r2SCAN+rVV10 gives Y5Zr2BCl12 (P-1, No. 2) a calculated density of 3.66 g/cm³, a formation energy ΔEcp relative to the most competing phases of 74 meV atom⁻¹, an atomisation energy per atom of 4.97 eV/atom and a DOS at the Fermi level of 0.21 per eV per atom.
r2SCAN+rVV10 predicts that Y4As2S3 (P-3m1, No. 164) has a computed electronic band gap of 0.98 eV.
r2SCAN predicts that NaAgAu2Ti2O6 (C2, No. 5) has a net magnetization of 0.00 Bohr magnetons per atom.
r2SCAN gives Zr8Sn (I4/mmm, No. 139) (face: (0 0 1)) an area-weighted mean surface energy from the Wulff construction of 1.59 J/m^2, a surface area fraction of the dominant form on the equilibrium crystal shape of 41 %, a flatness of the Wulff construction of 1, an elongation of the equilibrium crystal habit of 1.03, a sphericity of the Wulff shape of 0.94 and a formation energy ΔEf for a 5 nm crystallite of 0.135 eV/atom.